At the LAK on r²SCAN geometries level, an O atom (bonded to 2 In, 1 Ga and 1 Zn; 2.83 Å from the defect) at an O vacancy (charge 0; the missing O was bonded to 1 In, 2 Ga and 1 Zn; nearest metals Zn at 1.7 Å, Ga at 1.8 Å, Ga at 1.9 Å, In at 2.5 Å and Zn at 3.7 Å) in a-InGaZnO₄ at a low density of 5.24 g/cm³ (remark: such values missed their lab check; a learned potential made the glass) shows a quadrupole coupling C_Q of ¹⁷O of 3.62 MHz.